DFT results

rev-vdW-DF2 gives AlGaPbBr6 (R3) (+0.5% uniaxial strain along [11-20]) a calculated bandgap of 2.57 eV. PET-MAD-S 1.6 (machine-learned potential) gives MgHfPd2 (Cmmm) a lowest zone-center optical phonon frequency (negative if imaginary) of 55.66 cm^-1. LDA predicts that Ti4Fe (I4/m, tetragonal) has a calculated bandgap of 0.00 eV. PBEsol predicts that IrRh3Al12 (Imm2, orthorhombic) has a cell volume per atom of 15.2 Å3/atom. PBEsol gives Ti6Ge2Pt (P-62m) a K0 of 148 GPa. PET-OMat-S+D3(BJ) (machine-learned potential) gives chalcopyrite-type ZnSiP2 (+0.8% equibiaxial strain in (001)) a cell volume per atom of 18.8 Å3/atom. r2SCAN predicts that CaTiAs2O8 (C2/m) (remark: doubtful) has a conduction-band effective mass of 1.34 mₑ. PBEsol+DMFT predicts that TiBr2Cl (Amm2, orthorhombic) has a maximum PM-phase persistent d-shell moment of 0.536 μ_B, a maximum short-time (τ = 0) d-shell moment of 1.438 μ_B and a quasi-particle mass in units of the bare band mass of 1.652.